Simulation summary

## wurtzite GaN (P63mc), Fe on Ga's site next to S on N's site, charge +1, spin 5/2, about C3v symmetry, nucleus: Ga with 3 N at 1.91 Å and 1 S at 2.26 Å, 3.75 Å from the atom with the most spin, mean of 3 alike
PBEsol on HSE06 geometries results
remark: the isotropic part lacks core polarization
⁶⁹Ga isotropic hyperfine coupling: -1.61 MHz
⁶⁹Ga anisotropic hyperfine parameter b (A∥ = a + 2b): 0.80 MHz

## beta-gallium sesquioxide (C2/m), iron dopant on a gallium site next to a beryllium dopant on a gallium site, charge -1, spin 5/2, on the Ga site with 4 O at a mean 1.84 Å and the Ga site with 6 O at a mean 2.00 Å, about C1 symmetry, nucleus: Ga with 6 O at 1.92 to 2.18 Å, 2.94 Å from the atom with the most spin
PBEsol on HSE06 geometries results
remark: the isotropic part lacks core polarization
⁶⁹Ga isotropic hyperfine coupling: 10.1 MHz
⁶⁹Ga anisotropic hyperfine parameter b (A∥ = a + 2b): 0.83 MHz